First-principles data

DFT-PBEsol predicts that Ge4HfSc [Amm2, #38] (compare: mixture) has a band gap in PBEsol of 0.00 eV.